DFT results

* cubic ScAlF6 [Fm-3m]: r2SCAN meta-GGA pressure coefficient of the band gap dE_g/dP 60.0 meV/GPa, calculated band gap volume deformation potential -6.90 eV, calculated dE_g^dir/d ln V -6.90 eV, K 115 GPa
* tetragonal PtGaAl4 [I41/amd]: r2SCAN meta-GGA interband contribution to ε_2 at 0.5 eV 47, interband contribution to ε_2 at 0.75 eV 16, interband contribution to ε_2 at 1 eV 8.7, interband contribution to ε_2 at 1.25 eV 6.0, interband contribution to ε_2 at 1.5 eV 6.9, interband contribution to ε_2 at 2 eV 14
* UCu2As2 [P-3m1]: r2SCAN meta-GGA U 6d contribution to N(E_F) in states per eV per U atom 0.17, U 5f contribution to N(E_F) in states per eV per U atom 1.21, Cu 3d contribution to N(E_F) in states per eV per Cu atom 0.086, As 4s contribution to N(E_F) in states per eV per As atom 0.008, As 4p contribution to N(E_F) in states per eV per As atom 0.14
* orthorhombic Hf3Pt4Si4 [Immm]: r2SCAN meta-GGA reflectivity at 450 nm 45 %, reflectivity at 550 nm 46 %, reflectivity at 633 nm 49 %, reflectivity at 650 nm 50 %
* cubic Ti3InO [Pm-3m]: r2SCAN meta-GGA CIELAB lightness 79, CIE a* -1, b* (CIELAB color) -2, chroma in the CIE L*a*b* colour space 2
* Y2Te3 [R-3]: r²SCAN+rVV10 shifted to the HSE06 gap n(0) 2.80, high-frequency dielectric constant ε_∞ 7.84, refractive index at 589 nm 3.50, birefringence Δn at long wavelengths 0.032, birefringence Δn at 589 nm 0.157, direct optical absorption onset E_onset at 1 μm⁻¹ 1.97 eV
* trigonal Na2Ni(SeO3)2 [P-3]: r²SCAN+U mean Na Bader volume 9.2 Å^3, mean Ni Bader volume 9.3 Å^3, mean Se Bader volume 12.6 Å^3, mean O Bader volume 15.6 Å^3
* cubic Ta2MoCo [Fm-3m]: r2SCAN meta-GGA mean Ta Bader volume 15.0 Å^3, mean Mo Bader volume 18.2 Å^3, mean Co Bader volume 14.2 Å^3
* Ni2CrO2(BO3) [Pbam]: r²SCAN+U electron effective mass for density of states calculations 5.8 m_0, 300 K effective density of conduction-band states N_C 3.5e+20 cm^-3, spacing of the two lowest conduction bands in the spin channel of the CBM 0.01 eV, m_h 3.1 m_0, valence band DOS mass 3.1 m_0, valence band effective density of states N_v at 300 K 1.4e+20 cm^-3
* tetragonal YPd5Al2 [I4/mmm]: r2SCAN meta-GGA Pd–Al nearest-neighbor distance 2.55 Å, Y–Pd nearest-neighbor distance 2.91 Å
* monoclinic La2Ir3Al9 [C2/c]: r2SCAN meta-GGA D(E_F) with spin-orbit interaction 0.35 per eV per atom, atomisation energy per atom including spin-orbit effects 5.11 eV atom⁻¹
* Rb3Sr2RuO6 [C2/m]: HSE06 hybrid DFT calculated band gap 3.0 eV
* trigonal SrSnVF6 [P-31c]: r²SCAN+U zz component of the Sr electric-field-gradient tensor in its principal axis system 7.71 ×10²¹ V/m², Sr quadrupolar asymmetry parameter η_Q 0.00, Sr quadrupolar coupling constant C_Q (absolute value) 56.8 MHz, highest Sr NQR frequency 9.47 MHz, zz component of the Sn electric-field-gradient tensor in its principal axis system 3.00 ×10²¹ V/m², Sn quadrupolar asymmetry parameter η_Q 0.00
* tetragonal Ca4SnS5 [I4]: r2SCAN meta-GGA pressure coefficient of the band gap dE_g/dP -119 meV/GPa, calculated band gap volume deformation potential 6.88 eV, calculated dE_g^dir/d ln V 4.93 eV, K 58.0 GPa
* triclinic C15H17Br2FeN2O3 [P-1]: r²SCAN+rVV10 carbon 2p occupation number per atom 2.7, occupied C 2p band centre relative to the VBM -5.69 eV, oxygen 2p occupation number per atom 4.8, occupied O 2p band centre relative to the VBM -3.74 eV, bromine 4p occupation number per atom 5.0, occupied Br 4p band centre relative to the VBM -3.24 eV
* tetragonal Hf2TiIn [P4/mmm]: r2SCAN meta-GGA mean Hf Bader volume 20.3 Å^3, mean Ti Bader volume 15.1 Å^3, mean In Bader volume 26.6 Å^3